Calculated properties

| formula | space group | functional | states at the Fermi level [per eV per atom] |
|---|---|---|---|
| FeCr2V | F-43m, #216 | r²SCAN | 0.45 |
| Al16Mg13 | I-43m, #217 | r²SCAN | 0.40 |